First-principles data

| crystal | case | functional | remark | result |
|---|---|---|---|---|
| β-Si3N4(0001) surface with 6.0 NH2 and 6.0 NH groups per nm² | Hf atom (in C3H12HfN3; bonded to 3 N, and to 2 N of the surface) of the adsorbed product of the step N-Hf(NH2)(NEtMe)2* + NH3 → N-Hf(NH2)2(NEtMe)* + HNEtMe (earlier: Hf(NEtMe)4 binds at N-H and loses NEtMe as HNEtMe, then NH3 replaces the grafted group's NEtMe with NH2, releasing HNEtMe), coverage 0.67 per nm² | HSE06 ΔSCF on r2SCAN+rVV10 geometries | its lab check passed, but had no case like this; its calibration, in a metal, may not carry over; the product may have lower forms; less sure for a transition metal in a compound | Hf 4f7/2 BE (vs. E_vac of the adsorbate-free surface, one-point calibration to experiment) 19.34 eV |
| HfO2(-111) (monoclinic, clean surface) | surface Hf atom (bonded to 6 O, and to N of the adsorbate; 1.1 Å below the adsorbate-free surface's top heavy atom) beside intact adsorbed SiMe3(NHSiMe3), coverage 0.76 per nm² | PBEsol ΔSCF on r2SCAN+rVV10 geometries | its lab check passed, but had no case like this; its calibration, in a metal, may not carry over; at best metastable, as a reacted form is lower; less sure for a transition metal in a compound | Hf 4f7/2 BE (vs. E_vac of the adsorbate-free surface, one-point calibration to experiment) 21.38 eV |
| Si(100)-2×1 surface saturated with H–Si–Si–OH dimers, all oriented the same way within a row | Hf atom (in C12H33HfN4; bonded to 4 N, and to O of the surface) of reacted Hf(NEtMe)4 (turned into C12H33HfN4 (with H from the slab, on O)), coverage 0.42 per nm² | r2SCAN ΔSCF on r2SCAN+rVV10 geometries | its lab check passed, but had no case like this; its calibration, in a metal, may not carry over; other products may be lower; less sure, as electrons probably drifted into a level that the hole pulls down; less sure for a transition metal in a compound | Hf 4f7/2 BE (vs. E_vac of the adsorbate-free surface, one-point calibration to experiment) 20.05 eV |
| pristine InP(110) | Hf atom (bonded to 4 Cl, and to P of the surface) of intact adsorbed HfCl4, coverage 0.68 per nm² | r2SCAN ΔSCF on r2SCAN+rVV10 geometries | its lab check passed, but had no case like this; its calibration, in a metal, may not carry over; less sure, as electrons probably drifted into a level that the hole pulls down; less sure for a transition metal in a compound | Hf 4f7/2 BE (vs. E_vac of the adsorbate-free surface, one-point calibration to experiment) 21.84 eV |
| pristine MgO(100) | Hf atom (bonded to 4 Cl, and to O of the surface) of intact adsorbed HfCl4, coverage 0.71 per nm² | r2SCAN ΔSCF on r2SCAN+rVV10 geometries | its lab check passed, but had no case like this; its calibration, in a metal, may not carry over; a bond of the surface opens; less sure, as electrons probably drifted into a level that the hole pulls down; less sure for a transition metal in a compound | Hf 4f7/2 BE (vs. E_vac of the adsorbate-free surface, one-point calibration to experiment) 21.82 eV |
| hydroxylated α-cristobalite SiO2(101) (single silanols, 4.9 OH/nm²) | Hf atom (in C4H14HfN3; bonded to 3 N, and to 2 O of the surface) of the adsorbed product of the step O-Hf(C5H5)(NMe2)2* + NH3 → O-Hf(NH2)(NMe2)2* + CpH (earlier: HfCp(NMe2)3 binds at O-H and loses NMe2 as HNMe2), coverage 0.61 per nm² | PBEsol ΔSCF on r2SCAN+rVV10 geometries | its lab check passed, but had no case like this; its calibration, in a metal, may not carry over; the product may have lower forms; less sure for a transition metal in a compound | Hf 4f7/2 BE (vs. E_vac of the adsorbate-free surface, one-point calibration to experiment) 20.77 eV |
| pristine RuAl(110) | Hf atom (bonded to 4 Cl, and to Al of the surface) of intact adsorbed HfCl4, coverage 1.00 per nm² | PBEsol ΔSCF on r2SCAN+rVV10 geometries | its lab check passed, but had no case like this; its calibration, in a metal, may not carry over; at best metastable, as a reacted form is lower; less sure for a transition metal in a compound | Fermi-referenced Hf 4f7/2 XPS binding energy calibrated to a single measured peak 15.40 eV |
| gaseous tetrakis(ethylmethylamido)hafnium (Hf(NEtMe)4) | Hf atom (bonded to 4 N), isolated molecule | PBEsol ΔSCF on r2SCAN+rVV10 geometries | its lab check passed, but lacked some of these elements; its calibration, in a metal, may not carry over; less sure for a transition metal in a compound | Hf 4f7/2 CEBE (vs. vacuum, calibrated to one measured line) 19.86 eV |
| bare, unpassivated (101) surface of the anatase polymorph of TiO2 | Hf atom (in Cl2Hf; bonded to 2 Cl, and to 4 O of the surface) of the adsorbed product of the step HfCl3* → HfCl2* + Cl* (earlier: HfCl4 dissociates at its bond to Cl), coverage 0.86 per nm² | HSE06 ΔSCF on r2SCAN+rVV10 geometries | its lab check passed, but had no case like this; its calibration, in a metal, may not carry over; the product may have lower forms; less sure for a transition metal in a compound | Hf 4f7/2 BE (vs. E_vac of the adsorbate-free surface, one-point calibration to experiment) 22.28 eV |
| hydroxylated α-Al2O3(0001) slab carrying 15.3 bridging OH groups per square nanometer of surface | Hf atom (in C6H16HfN2; bonded to 2 N, and to 3 O of the surface) of the adsorbed product of the step O-H* + O-Hf(NEtMe)3* → (O)2Hf(NEtMe)2* + HNEtMe (earlier: Hf(NEtMe)4 binds at O-H and loses NEtMe as HNEtMe), coverage 0.73 per nm² | r2SCAN ΔSCF on r2SCAN+rVV10 geometries | its lab check passed, but had no case like this; its calibration, in a metal, may not carry over; the product may have lower forms; less sure for a transition metal in a compound | Hf 4f7/2 BE (vs. E_vac of the adsorbate-free surface, one-point calibration to experiment) 19.74 eV |
| clean W(110) surface | Hf atom (in C10H10Hf; bonded to 8 C, and to 4 W of the surface) of reacted HfCp2Me2 (split into C10H10Hf (on W) and 2 × CH3 (on W)), coverage 0.88 per nm² | RPBE ΔSCF on r2SCAN+rVV10 geometries | its lab check passed, but had no case like this; its calibration, in a metal, may not carry over; other products may be lower; less sure for a transition metal in a compound | Fermi-referenced Hf 4f7/2 XPS binding energy calibrated to a single measured peak 14.73 eV |
| clean Rh(111) surface | Hf atom (bonded to 4 N, and to 3 Rh of the surface) of intact adsorbed Hf(NMe2)4, coverage 1.01 per nm² | PBEsol ΔSCF on r2SCAN+rVV10 geometries | its lab check passed, but had no case like this; its calibration, in a metal, may not carry over; less sure for a transition metal in a compound | Fermi-referenced Hf 4f7/2 XPS binding energy calibrated to a single measured peak 14.88 eV |
| O-covered Mo(110) (0.50 ML, threefold sites, 2×1) | Hf atom (bonded to 4 Cl, and to 2 O of the surface) of intact adsorbed HfCl4, coverage 0.89 per nm² | r2SCAN ΔSCF on r2SCAN+rVV10 geometries | its lab check passed, but had no case like this; its calibration, in a metal, may not carry over; at best metastable, as a reacted form is lower; less sure for a transition metal in a compound | Fermi-referenced Hf 4f7/2 XPS binding energy calibrated to a single measured peak 16.76 eV |
| pristine TiN(100) | Hf atom (in C6H18HfN3; bonded to 3 N, and to N of the surface) of the adsorbed product of the step Hf(NMe2)4 → Hf(NMe2)3* + NMe2*, coverage 0.86 per nm² | PBEsol ΔSCF on r2SCAN+rVV10 geometries | its lab check passed, but had no case like this; the program warned about the relaxation's electronic state; its calibration, in a metal, may not carry over; the product may have lower forms; less sure for a transition metal in a compound | Fermi-referenced Hf 4f7/2 XPS binding energy calibrated to a single measured peak 15.27 eV |
| clean Ru(0001) surface | Hf atom (bonded to 4 N, and to 2 Ru of the surface) of intact adsorbed Hf(NEtMe)4, coverage 0.63 per nm² | RPBE ΔSCF on r2SCAN+rVV10 geometries | its lab check passed, but had no case like this; its calibration, in a metal, may not carry over; less sure for a transition metal in a compound | Fermi-referenced Hf 4f7/2 XPS binding energy calibrated to a single measured peak 15.10 eV |